r2SCAN meta-GGA gives Zr3Tc [Immm] a ΔH_f of -0.2 eV per atom. r2SCAN+U predicts that MnSrF₄ [I4₁/a] has a ΔH_f of -3.6 eV per atom. r2SCAN+rVV10 gives Cs₃SbO₄ [Pnma] a ΔH_f of -1.8 eV per atom. r2SCAN meta-GGA predicts that Pt₆RhNi₅ [Immm] has a ΔH_f of -0.1 eV per atom.